First-principles data

At the MEAM (force field) level, Ni$_5$Fe$_3$Mn$_2$ (space group P2/m) (-1.5% biaxial strain parallel to (001)) (remark: doubtful: it relaxed to a cell whose proportions differ from the given one's by over 8%) shows an E$_{strain}$ of 4.806 meV/atom and a ⟨σ$_∥$⟩ (tension positive) of -4.505 GPa.
According to GGA-PBEsol, a sheet of PtSn$_2$S$_4$Se$_2$ (biaxially strained in plane by -0.8%) has an E$_{strain}$ of 1.435 meV/atom and an average in-plane stress σ$_{2D}$ (+ tensile, − compressive) of -0.751 N/m.
According to GGA-PBEsol, 2H-SiC (space group P63mc) (+1% biaxial strain in the (0001) plane) has an E$_{strain}$ of 3.753 meV/atom and a ⟨σ$_∥$⟩ (tension positive) of 5.774 GPa.
According to MEAM (force field), Fe$_3$Mn (space group Pm$\bar{3}$m) (+1.5% biaxial strain parallel to (001)) has an E$_{strain}$ of 1.521 meV/atom and a ⟨σ$_∥$⟩ (tension positive) of 1.193 GPa.
According to GGA-PBEsol, Co$_6$MgGe$_6$ (space group P6/mmm) (+3% biaxial strain in (0001), no Poisson relaxation) (remark: doubtful) has an E$_{strain}$ of 26.34 meV/atom.
According to SevenNet-l3i5 (machine-learned potential), SnSrAu$_2$O$_4$ (space group P$\bar{3}$m1) (+2.4% biaxial strain parallel to (10$\bar{1}$0)) has an E$_{strain}$ of 7.983 meV/atom and a ⟨σ$_∥$⟩ (tension positive) of 2.939 GPa.
At the GGA-PBE level, ordered Sc$_{0.5}$Ga$_{0.5}$N (space group R$\bar{3}$m) (+1% biaxial strain parallel to (0001)) shows an E$_{strain}$ of 3.001 meV/atom and a ⟨σ$_∥$⟩ (tension positive) of 4.621 GPa.
According to DFT-LDA, ordered MoSe$_{1.5}$Te$_{0.5}$ (space group P3m1) (-3% biaxial strain parallel to (0001)) has an E$_{strain}$ of 26.71 meV/atom and a ⟨σ$_∥$⟩ (tension positive) of -7.150 GPa.
At the WC level, rock-salt ScN (space group Fm-3m) (+2.4% biaxial strain in the (001) plane) shows an E$_{strain}$ of 17.72 meV/atom and a ⟨σ$_∥$⟩ (tension positive) of 9.765 GPa.
At the MEAM (force field) level, Co$_7$Fe$_9$ (space group Pm$\bar{3}$m) (uniaxial strain ε = -0.8% along [110]) shows an E$_{strain}$ of 0.470 meV/atom and a uniaxial stress (tension positive) of -1.593 GPa.
According to PET-OMat-S (machine-learned potential), ordered In$_{0.5}$Ga$_{0.5}$Sb (space group P3m1) (-2% biaxial strain parallel to (0001)) has an E$_{strain}$ of 7.549 meV/atom and a ⟨σ$_∥$⟩ (tension positive) of -1.872 GPa.
According to PET-OMat-S (machine-learned potential), Zr3HfO8 (space group P-4m2) (+1% biaxial strain in the (001) plane) has an E$_{strain}$ of 3.813 meV/atom and a ⟨σ$_∥$⟩ (tension positive) of 5.231 GPa.
At the SevenNet-l3i5+D3(BJ) (machine-learned potential) level, MgZnO2 (space group P-4m2) (-3% biaxial strain in the (001) plane) shows an E$_{strain}$ of 6.824 meV/atom and a ⟨σ$_∥$⟩ (tension positive) of -3.168 GPa.
At the PET-MAD-S 1.6 (machine-learned potential) level, VTiGe$_2$Si$_2$ (space group C2) ([010], [100] shear strain component = +2.4%) shows an E$_{strain}$ of 2.755 meV/atom and a shear stress of 2.595 GPa.
At the DFT-LDA level, MgCdZnO3 (space group Cm) (+3% uniaxial strain along [001], other dimensions held) shows an E$_{strain}$ of 5.310 meV/atom and a uniaxial stress (tension positive) of 4.363 GPa.
According to MACE-MPA-0 (machine-learned potential), Al$_2$MnTe$_4$ (space group Fmm2) (-1.6% biaxial strain parallel to (001)) has an E$_{strain}$ of 3.087 meV/atom and a ⟨σ$_∥$⟩ (tension positive) of -0.980 GPa.
According to DFT-LDA, alpha-CsCl (space group Pm-3m) (+1% biaxial strain in the (001) plane) has an E$_{strain}$ of 0.899 meV/atom and a ⟨σ$_∥$⟩ (tension positive) of 0.486 GPa.
At the DFT-LDA level, ordered ZnS$_{0.5}$Te$_{0.5}$ (space group P3m1) (-1.5% biaxial strain parallel to (11$\bar{2}$0)) shows an E$_{strain}$ of 3.948 meV/atom and a ⟨σ$_∥$⟩ (tension positive) of -1.832 GPa.
According to PET-OMat-S (machine-learned potential), α-sodium molybdate (uniaxial strain ε = -0.5% along [001]) has an E$_{strain}$ of 0.082 meV/atom and a uniaxial stress (tension positive) of -0.378 GPa.
According to PET-MAD-S 1.6 (machine-learned potential), a sheet of Sc$_4$COCl$_4$ (biaxially strained in plane by +3%) has an E$_{strain}$ of 16.93 meV/atom and an average in-plane stress σ$_{2D}$ (+ tensile, − compressive) of 4.293 N/m.
According to SevenNet-0 (machine-learned potential), Hf$_2$SrBaO$_6$ (space group P4/mmm) (uniaxial strain ε = -2% along [010]) has an E$_{strain}$ of 4.339 meV/atom and a uniaxial stress (tension positive) of -4.777 GPa.
At the GGA-PBEsol level, SnCsI$_2$Br perovskite (space group P4/mmm) (uniaxial strain ε = -1% along [100]) (remark: doubtful) shows an E$_{strain}$ of 0.713 meV/atom.
At the MACE-MPA-0 (machine-learned potential) level, Al$_2$SnGeO$_6$ (space group R3) (+1.2% biaxial strain parallel to (0001)) shows an E$_{strain}$ of 3.718 meV/atom and a ⟨σ$_∥$⟩ (tension positive) of 4.589 GPa.
At the r²SCAN level, cubic perovskite LAO (+1% biaxial strain parallel to (111)) shows an E$_{strain}$ of 3.260 meV/atom and a ⟨σ$_∥$⟩ (tension positive) of 4.725 GPa.